First-principles data

1. WRb2Br4Cl2 (space group C2/m, no. 12): r²SCAN+U+rVV10 shifted to the HSE06 gap RI at 589 nm (vibration direction 23° from a) 2.11, refractive index at 589 nm in a direction 21° from the b axis 2.16, refractive index (589 nm, 11° from c) 2.21